Calculated properties

| crystal | system | functional | remark | result |
|---|---|---|---|---|
| β-Si$_{3}$N$_{4}$(0001) surface terminated with 6.0 NH$_{2}$ and 6.0 NH per nm² | band of the symmetric N-H stretch of NH2 bonded to Si (one mode per cell) at the reacting site before the step N-H* + N-HfCl3* → (N)2HfCl2* + HCl (earlier: HfCl4 binds at N-H and loses Cl as HCl), 1.5 nm² cell | r2SCAN+rVV10 | - | mean length of the stretching bonds 1.008 Å; Cartesian force constant between the bond's two atoms (along the bond) 43.0 eV/Å² |
| amorphous In-Ga-Zn oxide (In:Ga:Zn = 3:1:1) | hydroxyl's O at an O vacancy holding two H (charge +2) | LAK ΔSCF on r2SCAN geometries | a learned potential made the glass; some sites include a lasting rearrangement of the glass | scatter (1σ) of the core-level O 1s binding-energy shift (over 8 sites) 0.46 eV |
| amorphous In-Ga-Zn oxide (In:Ga:Zn = 2:3:1) | Zn atom (neighbours O at 1.85, 1.93 and 2.28 Å; H at 1.64 Å; nearest metal Zn at 2.63 Å; 1.64 Å from the defect) at an O vacancy holding one H (charge -1; as H on metal; the missing O was bonded to 1 In, 1 Ga and 2 Zn; nearest metals Zn at 1.8 Å, Zn at 1.9 Å, Ga at 2.1 Å, In at 2.4 Å and In at 3.4 Å) | LAK ΔSCF on r2SCAN geometries | not checked against measurements; a learned potential made the glass; metals trap two of the electrons, and in HSE06 such forms are almost never as stable as charge +1; without the cell's charged background, about 0.2 eV higher per unit of positive charge | core-level Zn 2p binding-energy shift (relative to its element's mean in the defect-free film) 0.23 eV |
| thermal ALD of Al3Ta on Al-terminated Al3Ta(110) from TaCp(CO)4, then Al(C2H5)3 | doses: 10 Pa for 2 s then 100 Pa for 10 s, with 5 s purges | a mean-field microkinetic model on rev-vdW-DF2 (worse than guessing on published processes) | this model missed its lab check; the model has no sink for the precursor's carbon, so any that stays limits growth; no growth of Al3Ta, with solid C favoured; that may be false, as this functional puts deposition too far uphill; the co-reactant alone keeps depositing its own metal; not yet steady | net Al growth per cycle (300 °C) 0.30 atoms/nm²; net Ta growth per cycle (300 °C) 0.00 atoms/nm² |
| GaN(0001), with OH on three in four of the top Ga atoms and H2O on the rest | reaction O-H* + Ti(NMe2)4 → O-Ti(NMe2)3* + HNMe2 (first ligand exchange), 1.05 nm² cell | r2SCAN+rVV10 | this method missed its lab check on barriers; a higher saddle may lie on the way; other bonds change too; the polar slab has an unscreened field; the saddle covers only a later part of the step; the saddle covers only part of the step; the saddle may be that of another motion | reverse barrier (from the adsorbed products) 0.45 eV |
| bare VN(100) | recoil ejection of V from the surface, kick along the outward normal to the V atom, which has 5 V-N bonds to the surface and lies 0.33 Å below the highest atom, 0.67 nm² cell at 0 K, one trajectory after a recoil of 8.125 eV | r2SCAN molecular dynamics | - | force pulling the V back (at 9.58 fs) 1.56 eV/Å; force pulling the V back (at 20.09 fs) 1.98 eV/Å; force pulling the V back (at 29.65 fs) 3.73 eV/Å; force pulling the V back (at 43.39 fs) 3.32 eV/Å; force pulling the V back (at 60.09 fs) 1.79 eV/Å; force pulling the V back (at 82.55 fs) 0.84 eV/Å |
| non-crystalline In-Zn oxide of metal composition In:Zn = 1:5 | Zn atom (bonded to 4 O; 3.50 Å from the defect) at an O vacancy holding one H (charge -1; as H on metal; the missing O was bonded to 4 Zn; nearest metals Zn at 1.7 Å, Zn at 1.8 Å, Zn at 1.9 Å, Zn at 2.1 Å and Zn at 3.2 Å) | r2SCAN meta-GGA | such values missed their lab check; a learned potential made the glass; it may ionize in a larger cell; metals trap two of the electrons, and in HSE06 such forms are almost never as stable as charge +1; the sign means little, as η is near 1 | quadrupole coupling C_Q of ⁶⁷Zn 12.6 MHz; field-gradient asymmetry η 0.94 |
| HfO$_{2}$ | O primary knock-on atom (PKA), monoclinic baddeleyite structure, axes a < b < c, β = 99°, bonded to 4 Hf, 192-atom cell at 0 K, kicked along [1 0.58 -0.25], 31° from pointing at a bonded neighbour, on a line that passes 1.0 Å from the O atom 2.8 Å ahead, one trajectory after a recoil of 35.7 eV | HSE06 on r2SCAN geometries | not checked against measurements | energy stored in the relaxed damage 5.52 eV |